First-principles data

Calculations on tetragonal In2GaAlSb4 (indium gallium aluminum antimonide) in P-4m2, No. 115 with DFT-LDA yield a lowest zone-center optical phonon frequency (negative if imaginary) of 37.80 cm^-1. Calculations on Ni2AuAg in Fm-3m (on the lattice of Ni2AuSn) with GAM yield a lowest zone-center optical phonon frequency (negative if imaginary) of 129.8 cm^-1. Calculations on monoclinic yttrium sesquiselenide in C2/m, No. 12 with EV93 (remark: doubtful) yield an average electron effective mass of 0.44 mₑ. Calculations on tetragonal Cu1 Eu1 F1 S1 in P4/nmm, No. 129 with PBEsol+U yield a calculated E_gap of 1.31 eV. Calculations on cubic Ag3VSe4 (silver vanadium selenide) in P-43m, No. 215 with optB88-vdW yield a formation energy per atom of -0.26 eV atom⁻¹. With r²SCAN+SOC, we obtain for rhombohedral ZrTi4VN6 (zirconium titanium vanadium nitride) in R3, No. 146 a formation energy per atom of -1.69 eV atom⁻¹. With OFR2, we obtain for TaMoB2 in Amm2 a formation energy per atom of -0.68 eV atom⁻¹. With DFT (PBEsol), we obtain for Li2ReCl6 in R-3 a maximum local spin moment of 2.319 Bohr magnetons. Calculations on LiScC in F-43m (+1% uniaxial strain along [111]) with DFT (PBEsol) (remark: without LO-TO splitting) yield a highest Γ-point phonon frequency of 518 cm^-1. With DD-r²SCANH, we obtain for TaIrSi in F-43m (-0.75% biaxial strain in the (001) plane) a calculated E_gap of 1.24 eV. With WC, we obtain for B2 IrAl (+2.25% biaxial strain parallel to (110)) (remark: without LO-TO splitting) a highest Γ-point phonon frequency of 300 cm^-1. With r²SCAN+D3(BJ), we obtain for YSbO4 in P21/c a static dielectric constant of 20.7.